compound  case  theory  remark  result
solid C3H6NSb (SMILES [CH3][Sb]([CH3])[C]#N)  molecular solid, C2/c, 4 f.u. per primitive cell  rev-vdW-DF2  -  average Sb–C bond length 2.205 Å; shortest Sb···N contact between neighbouring molecules 2.70 Å; shortest intermolecular d(Sb···Sb) 3.75 Å; shortest Sb···C contact between neighbouring molecules 3.86 Å
addition of neutral C$_{2}$H$_{5}$NO$_{2}$ to [B(C$_{2}$H$_{4}$NO$_{2}$)(OH)$_{2}$] yielding [B(C$_{2}$H$_{4}$NO$_{2}$)(C$_{2}$H$_{5}$NO$_{2}$)(OH)$_{2}$] in aqueous medium  ligand, in any protonation state: glycinate  PBE0-D3(BJ)/SMD//B3LYP-D4 with 12 explicit outer waters  not checked against measurements, and ωB97M-V/SMD's mean absolute error on binding constants is 2.5 log units  log K at 25 °C -3.1
sulfur-for-selenium substitution paired with a neighbouring selenium vacancy within the same selenium sublayer of free-standing 1L 2H-WSe$_{2}$  -  r²SCAN+rVV10  -  favoured charge state q for E$_{F}$ in the middle of the gap 0.00 e
amorphous 3:2:1 indium-gallium-zinc oxide  Ga atom (bonded to 4 O; 3.66 Å from the defect) at interstitial H (charge +1; as a hydroxyl; nearest metals Zn at 2.4 Å, Ga at 2.5 Å, Zn at 2.5 Å, In at 2.9 Å and In at 3.1 Å)  LAK on r²SCAN geometries  such values missed their lab check; a learned potential made the glass; the sign means little, as η is near 1  nuclear quadrupole coupling constant C_Q of ⁷¹Ga 10.4 MHz
substitutional F on the O site in amorphous Ga-Zn-O (Ga:Zn = 1:2)  -  HISS  a learned potential made the glass; not checked against measurements; some of its traps are shallow in r2SCAN, and may ionise in a larger cell  σ of ε(+1/-1) over sites 0.30 eV
a-In-Zn-O (cation ratio In:Zn = 1:3)  O atom (bonded to 4 Zn; 2.66 Å from the defect) at an O vacancy with one H 2.5 Å away (charge -1; as H on metal; the missing O was bonded to 1 In and 3 Zn; the metals nearest to the vacant site are Zn at 1.5 Å, Zn at 1.7 Å, In at 2.1 Å, Zn at 2.1 Å and Zn at 3.1 Å)  LAK on r²SCAN geometries  such values missed their lab check; a learned potential made the glass; it may ionize in a larger cell; metals trap two of the electrons, and in HSE06 such forms are almost never as stable as charge +1  C_Q (e²qQ/h) of ¹⁷O -1.21 MHz
the aqueous equilibrium [Cd(SO4)(H2O)5] ⇌ [Cd(SO4)(OH)(H2O)3]⁻ + H2O + H⁺  ligand, in any protonation state: sulfate  r²SCAN-D4/SMD//B3LYP-D4 with no outer waters and a literature proton hydration energy  the same calculation in ωB97M-V/SMD missed its lab check; the method's mean absolute error on like measurements is 4.0 log units  pK_a at 25 °C 12.0
wurtzite ZnO with Cd on 25% of the cation sites  (0001) film at +2% biaxial strain, one quasi-random Zn36Cd12O48 cell, uniform polarization reversal through the layered hexagonal structure  DFT (r2SCAN)  not checked against measurements  ferroelectric switching barrier 140.7 meV per formula unit; energy offset of the reversed-polarization state from the starting state, without dopant migration 0.8 meV per formula unit; half the switched polarization along c 69.5 μC/cm²
splitting of adsorbed SiCl$_{4}$ into adsorbed SiCl$_{3}$ and one Cl adatom on the Si-terminated (112) face of tetragonal MoSi$_{2}$ precovered with chlorine at an areal density of 8.1 atoms/nm²  surface cell area 1.24 nm²  harmonic transition-state theory on rev-vdW-DF2  this method missed its lab check on clean surfaces' barriers; the layer has a lower arrangement that the search missed; the saddle has no imaginary mode on a rigid slab; the surface itself rearranges; the layer rearranges into a higher form than its reference, and a lower one may exist; may include a further rebuilding of the surface; the saddle is mainly another motion than the bond's breaking; may be too fast, as any rise to the separated fragments isn't counted  log₁₀ of the reaction probability per gas-surface collision at 300 °C, without blocking by the layer -22.6
Hf_Si defect near the orthorhombic Hf$_{0.5}$Zr$_{0.5}$O$_{2}$(100)/amorphous SiO$_{2}$ interface  1.0 Å into the amorphous SiO2 from interface 2, at a site bonded to 5 O, Fermi level at the VBM of orthorhombic Hf0.5Zr0.5O2, against hcp Hf and Si  DFT (r2SCAN)  one site in one model; not checked against measurements  formation energy, charge state +2 -3.76 eV; formation energy, charge state +1 -2.57 eV; formation energy, charge state 0 -2.00 eV
(0001) face of β-Si$_{3}$N$_{4}$ bearing 6.0 NH$_{2}$ and 6.0 NH per 100 Å²  reaction Al-N-H* + SiH2I2 → Al-N-SiH2I* + HI (next cycle's ligand exchange; following N-H* + AlMe3 → N-AlMe2* + CH4 and then N-AlMe2* + NH3 → N-AlMe(NH2)* + CH4 and then N-AlMe(NH2)* + NH3 → N-Al(NH2)2* + CH4; the grafted Al is bonded to one N and two NH2 of the surface), 1.50 nm² supercell  HSE06-D3(BJ)//r²SCAN+rVV10  the saddle covers only a later part of the step  calculated E$_{LUMO}$ − E$_{HOMO}$ of the thin slab in the TS configuration (surface states counted) 3.79 eV
reaction Ru(acac)2(CO)2* + O* → Ru(CH3C(O)CHC(CH2)O)(acac)(CO)2* + OH* on Ru(10-15)  acac: acetylacetonate  harmonic transition-state theory on RPBE//rev-vdW-DF2  a lower path, on which other bonds change too, may exist; the barrier may be far too high, as the path may not begin at the reactant's lowest pose  base-10 logarithm of the per-site forward rate constant in s⁻¹ at 200 °C and unit coverages -9.8; base-10 logarithm of the per-site forward rate constant in s⁻¹ at 300 °C and unit coverages -5.9; base-10 logarithm of the per-site forward rate constant in s⁻¹ at 400 °C and unit coverages -3.1